* In₄NAs₃ (#38): PET-MAD-S 1.6 (machine-learned potential) lowest optical phonon at the zone centre (negative if imaginary) 36.51 cm⁻¹
* Hf₂Ti₂N₃ (#44): MACE-MPA-0 (machine-learned potential) formation energy -1.60 eV/atom
* RhCu (R-3m), on the lattice of PtCu: PBEsol+DMFT largest lasting moment of a d shell in the paramagnet 0.212 μB, largest instantaneous moment of a d shell 1.265 μB, mass enhancement of the quasiparticles 1.259
* RuNbCN (#38): BEEF-vdW formation energy -0.09 eV/atom
* SrHg₂Ga₂ (#139): HSE12s theoretical band gap 0.00 eV
* CsRbNa2Ti2O6 (Amm2): r2SCAN+D3(BJ) volume 15.1 Å³/atom
* stannite-type Cu₂HgSnSe₄, +3% shear deformation between [001] and [110]: PET-MAD-S 1.6+D3(BJ) (machine-learned potential) (remark: without LO-TO splitting) highest zone-center phonon 226 cm-1
* B19 MoPt, ε_biax = -2.4% in the (010) plane: hybrid DFT (HSE06) theoretical band gap 0.00 eV
* D022 TaPd₃ (#139), +3% (001) biaxial strain, out-of-plane dimension fixed: DFT (r2SCAN) mean distance to the nearest neighbour 2.833 Å, shortest distance from Pd to its first shell of neighbours 2.833 Å, longest distance from Pd to its first shell of neighbours 2.837 Å
* MoCo₅ (#189): EAM (force field) shear modulus (Hill average) 34.77 GPa, Young's modulus (Hill average) 97.67 GPa, elastic constant C11 211.1 GPa, elastic constant C12 182.3 GPa, elastic constant C13 108.7 GPa, elastic constant C33 311.5 GPa
* FeTe (P63/mmc): rev-vdW-DF2 density of states within about 0.4 eV of the Fermi level 1.105 states/eV per atom, spin polarisation near the Fermi level -42.04 %, largest spin moment on one atom 2.262 μB [experimental value: FeTe (P4/nmm): ordered moment 2.3 μB (for Fe, approximate)]
* LiMgPdSn (F-43m): DFT (r2SCAN) electron-phonon coupling constant λ 0.304, electrons' mean free path at 300 K 15.16 nm
* BeCu₂Cl₄ (#121), at a pressure of 4 GPa: r2SCAN+rVV10 volume 17.7 Å³/atom
* Sr4SiGeO8 (F222), +2.25% shear strain between [100] and [001]: hybrid DFT (HSE06) theoretical band gap 5.35 eV
* LiInS (#63): DFT (PBEsol) formation energy -0.80 eV/atom
* CsSbCl₆ (#148): DFT (r2SCAN) (remark: doubtful) hole mass (harmonic mean over directions) 4.114 m_e